First-principles data

| crystal | space group | method | result |
|---|---|---|---|
| Hf3InP | No. 63 | DFT (r2SCAN) | mean ε2 over 800–2500 nm (interband only, no Drude term) 24 |
| CeAc(BO3)2 | No. 15 | r2SCAN+U | shortest B–O bond length 1.37 Å; shortest Ce–O bond length 2.39 Å; shortest Ac–O bond length 2.57 Å |
| La4CoAl | No. 216 | DFT (r2SCAN) | occupation n_3p per Al atom 2.1; occupied Al 3p band center relative to the Fermi level -2.02 eV |
| hexagonal Laves phase ScFe2 | No. 194 | DFT (r2SCAN) | elastic stiffness constant C11 199 GPa; elastic stiffness constant C12 69.4 GPa; elastic stiffness constant C13 70.0 GPa; elastic stiffness constant C33 194 GPa; elastic stiffness constant C44 42.7 GPa |